DFT results

When the initial uptake of bis(acetylacetonato)dioxomolybdenum after the inhibitor bis(dimethylamino)dimethylsilane (100 Pa; a layer with a one-molecule gap in each cell wherever it stays) on bare Mo(110) against amorphous Si3N4 having 4.3 NH2 and 4.3 NH sites per nm² (precursor partial pressure 10 Pa) is calculated with transition-state theory on optB88-vdW//r2SCAN+rVV10 (no better than guessing on published processes) (remark: r2SCAN+rVV10 missed its lab check on sticking probabilities; first steps on ideal surfaces, not a film's selectivity; one patch of a glass that a learned potential made; the slab has a lower form; this approach missed its lab check on selectivity; uptake on Mo(110) may be too high; uptake on Si3N4 may be too low), the decadic logarithm of the uptake rate ratio r(Mo(110))/r(Si3N4) at 150 °C is 0.1, the decadic logarithm of the uptake rate ratio r(Mo(110))/r(Si3N4) at 250 °C is 0.8 and the decadic logarithm of the uptake rate ratio r(Mo(110))/r(Si3N4) at 350 °C is 1.7.